Computed values

compound; symmetry; theory; remark; magnetization M [μB per atom]
pyrochlore dysprosium stannate; -; r2SCAN; 4f moments left out; 0.00
zirconium trisulphide; P21/m; r2SCAN+D4; -; 0.00
K2PbBe2F8; R-3m; r2SCAN+rVV10; -; 0.00
osmium digermanide; C2/m; r2SCAN; -; 0.00
Mg2In2Te5; C2; r2SCAN+rVV10; -; 0.00
NbVO5; Pnma; r2SCAN+rVV10; -; 0.00
BiIn3S6; P21/m; HSE06; -; 0.00
Ag3SbO4; P4122; HSEsol; -; 0.00
PaV3O6; R3; r2SCAN+U; -; 0.20
Sc2UO6; P42/mnm; r2SCAN; -; 0.00
Ca9Mg4Ni; P63/mmc; r2SCAN; -; 0.00
DyHfB4; P6/mmm; r2SCAN; 4f moments left out; 0.00
Ca4Al2Si2O11; R-3c; r2SCAN+rVV10; -; 0.00
B1 titanium monocarbide; -; r2SCAN; -; 0.00
HfGeSe3; Pnma; r2SCAN+rVV10; -; 0.00
Fe3Pt4Cu; P4/mmm; r2SCAN; -; 1.37
LaY5Cu4; P4/mmm; r2SCAN; -; 0.00
In3AlCl6; Cmc21; r2SCAN+rVV10; -; 0.00
CdI2-type silicon(IV) sulfide; -; r2SCAN+rVV10; -; 0.00
Li3YIn4; Fmm2; r2SCAN; -; 0.00
PrY3Zn2; P21/m; r2SCAN; 4f moments left out; 0.00
cadmium niobate; Fd-3m; HSEsol; -; 0.00
CoGa2O4; Fd-3m; r2SCAN+U; -; 0.00
RbNaO; P4/nmm; rev-vdW-DF2; -; 0.00
K5CuI4; I4/mmm; r2SCAN+rVV10; -; 0.00
YPtGe; Pnma; r2SCAN; -; 0.00
BaCu2V2O8; I-42d; r2SCAN+U; -; 0.00
SnSb4O12; Pbcn; r2SCAN; -; 0.00
TbOF; P21/c; r2SCAN+rVV10; 4f moments left out; 0.00
Li5TaO5; C2/m; r2SCANh; -; 0.00
AgHgSI; P212121; r2SCAN+rVV10; -; 0.00
CaPtIn2; Cmcm; optB86b-vdW; -; 0.00